Calculated properties

| Formula | Space group | Method | Result |
|---|---|---|---|
| Ba2CaIrO6 | Fm-3m | DFT (r2SCAN) | largest magnetic moment from the spin density integrated over an atomic sphere 1.14 μ_B |
| GdRhIn | P-62m | DFT (r2SCAN) | largest magnetic moment from the spin density integrated over an atomic sphere 7.10 μ_B |
| Gd4Cu2O | I4/mmm | DFT (r2SCAN) | largest magnetic moment from the spin density integrated over an atomic sphere 7.10 μ_B; E(best non-AM order) − E(best AM order) -26 meV per magnetic atom |
| RbAgInBr6 | C2 | r²SCAN+rVV10 | largest magnetic moment from the spin density integrated over an atomic sphere 0.31 μ_B |
| TlCrSnS4 | Pm | r²SCAN+rVV10 | largest magnetic moment from the spin density integrated over an atomic sphere 2.75 μ_B |
| TiPt5Zn4 | P4/mmm | DFT (r2SCAN) | largest magnetic moment from the spin density integrated over an atomic sphere 0.64 μ_B |
| PdHfF6 | R-3 | DFT (r2SCAN) | largest magnetic moment from the spin density integrated over an atomic sphere 1.47 μ_B |
| Sr2TcO4 | I4/mmm | DFT (r2SCAN) | largest magnetic moment from the spin density integrated over an atomic sphere 1.47 μ_B |
| (H3O)Cr(H5O2)F5·2H2O | Pc | r²SCAN+U+rVV10 | largest magnetic moment from the spin density integrated over an atomic sphere 2.39 μ_B; E(best non-AM order) − E(best AM order) -17 meV per magnetic atom |
| Y5Co2Te | I4/mcm | DFT (r2SCAN) | largest magnetic moment from the spin density integrated over an atomic sphere 1.31 μ_B; E(best non-AM order) − E(best AM order) -29 meV per magnetic atom |
| SrNi4O8 | R-3m | r²SCAN+U | largest magnetic moment from the spin density integrated over an atomic sphere 1.68 μ_B |
| BaCu(SO4)2 | P-1 | r²SCAN+U | largest magnetic moment from the spin density integrated over an atomic sphere 0.78 μ_B |